DFT results

r2SCAN+rVV10 run on hydroxylated (101) face of α-cristobalite (SiO₂) bearing 4.9 Q³ silanols per nm², etch step (*O)2SiF2 + HCl(g) + NH3(g) → (*O)SiClF2 + *OH + NH3(g) (HCl breaking the Si-O back bond, with NH3 as the proton's relay; once the site has reacted with 1 HF), 1.63 nm² cell finished: E_HOMO (slab, before reaction, vs. vacuum) = -8.20 eV, slab LUMO energy vs. vacuum before the reaction step = -1.59 eV, position of the slab's highest occupied electronic level after the step and loss of any gaseous product (vacuum level set to zero) = -7.92 eV, E_LUMO of the reacted slab (E_vac = 0, any gas product removed) = -1.46 eV
r2SCAN+rVV10 run on Si(110), with one H on each top Si atom, etch step (*Si)(*SiH)2SiH + Cl2(g) → (*Si)(*SiH)2SiCl + HCl(g) (Cl2 replacing H), 1.25 nm² cell (remark: its k-points omit Γ, so the gap may be too wide) finished: E_HOMO (slab, before reaction, vs. vacuum) = -5.31 eV, slab LUMO energy vs. vacuum before the reaction step = -3.23 eV, position of the slab's highest occupied electronic level after the step and loss of any gaseous product (vacuum level set to zero) = -5.47 eV, E_LUMO of the reacted slab (E_vac = 0, any gas product removed) = -3.39 eV